Cu3O2(BO3) in P21/c, (100) surface
functional: r2SCAN
ionization potential: 6.20 eV